First-principles data

compound	space group	case	functional	average bond length change upon relaxation from the ideal cut [%]	maximum internuclear distance across the wire [Å]
osmium	#194	isolated [2-1-10] wire in vacuum, 2.12 nm in diameter,, 69 atoms per unit cell	r²SCAN	-0.8	20.6
scandium trialuminide	#221	isolated [110] wire in vacuum, 1.16 nm in diameter,, wire stoichiometry Al27Sc9, 36 atoms in the 1D unit cell	r²SCAN	-0.3	10.9